CuAu-I ordered In0.5Ga0.5As (P-4m2, tetragonal), Ga-site Pt, chemically ordered alloy, most stable configuration at every charge state
functional: DFT-r2SCAN
remark: the spin is unsure; not checked against measurements
lowest principal value of the elastic dipole tensor for q = +1, E_F = E_VBM (positive = expansive): -5.5 eV
P_2 (principal elastic dipole components ordered P_1 ≤ P_2 ≤ P_3, positive = expansive), q = +1, E_F = E_VBM: -4.4 eV
P_1 in the +1 charge state for E_F = E_v (elastic dipole principal values ordered P_1 ≥ P_2 ≥ P_3, positive for dilatation of the crystal): 8.0 eV

amorphous mixed oxide of indium, gallium and zinc in the atomic proportions 1:3:6, Zn atom (bonded to 4 O; 3.81 Å from the defect) at an O vacancy (charge +2; the missing O was bonded to 2 Ga and 1 Zn; nearest metals Ga at 2.0 Å, Zn at 2.5 Å, Zn at 3.1 Å, Ga at 3.2 Å and Zn at 3.4 Å)
functional: DFT-r2SCAN
remark: not checked against measurements; a learned potential made the glass; includes a lasting rearrangement of the glass; without the cell's charged background, about 0.2 eV higher per unit of positive charge; with the core hole its sign may differ
initial-state contribution to the Zn 1s binding energy shift from the average over Zn atoms in the defect-free film: 0.20 eV
ΔE_B(Zn 1s, initial state) with respect to the same site in the defect-free cell: 0.42 eV

Tm-doped tetragonal (P42/nmc) ZrO2 with Tm on 6.25% of cation sites and compensating vacancies on 1.56% of O sites, stress-free, Zr30Tm2O63 SQS supercell, one configuration
functional: r²SCAN+rVV10
remark: this method missed its lab check
relative energy with respect to the ferroelectric Pca2_1 phase: -1.7 meV per formula unit

reaction Ru(tmm)(CO)3* → Ru(CO)3* + tmm* on Ru(10-15) precovered with 2.4 tmm per nm², 1.69 nm² cell, tmm: trimethylenemethane
functional: harmonic transition-state theory on rev-vdW-DF2
remark: this method missed its lab check on clean surfaces' barriers; a ligand is bound by another atom than usual; the barrier may be far too high, as the path may not begin at the reactant's lowest pose; may be too fast, as any rise to the separated fragments isn't counted
log10 k_f(200 °C) in s⁻¹: 8.6
log10 k_f(300 °C) in s⁻¹: 9.6
log10 k_f(400 °C) in s⁻¹: 10.4